Calculated properties

We ran r2SCAN with HSE06 band edges on interstitial B in cubic Sc2O3 [Ia-3] (remark: a lower state may be missing) and found that its zero-phonon line (ZPL) for hole capture at q = +1 is 3.72 eV, its Franck–Condon relaxation energy on hole trapping by the +1 charge state is 2.00 eV, its average vibrational quantum for hole capture by a center of charge +1 is 64 meV, its classical barrier height E_b for nonradiative h⁺ capture at q = +1 is 0.37 eV and its full width at half maximum of the emission band at 300 K for hole capture at charge +1 is 0.92 eV.

We ran r2SCAN+rVV10 on Mg/Si co-substituted wurtzite AlN with cation-site fractions of 8.33% Mg and 8.33% Si ((0001) film at -3% biaxial strain, one quasi-random Al40Mg4Si4N48 cell) and found that its Bader charge of Al (average) is 2.50 e, its Bader charge of Mg (average) is 1.69 e, its Bader charge of Si (average) is 3.16 e and its Bader charge of N (average) is -2.49 e.

When gaseous PH2Et (name: ethylphosphine) is calculated with ωB97X-D3(BJ), the vibrational zero-point energy is 2.290 eV.

We ran HSE06-D3(BJ)//r2SCAN+rVV10 on the etch step CH3Cl(g) → CH3 (on 1 O) + Cl (on 2 In) (CH3Cl breaking its C-Cl bond) on clean (111) face of In2O3 in the bixbyite structure (1.78 nm² cell) and found that its theoretical energy gap E_g of the thin slab with its surface states prior to the reaction is 2.35 eV, its position of the slab's highest filled level prior to reaction, with the vacuum level set to zero is -7.22 eV, its position of the slab's lowest empty level prior to reaction, with the vacuum level set to zero is -4.87 eV, its theoretical band gap of the thin slab at the transition state, including surface states is 2.39 eV and its theoretical electronic band gap of the product-adsorbed thin slab, with surface states included is 2.29 eV.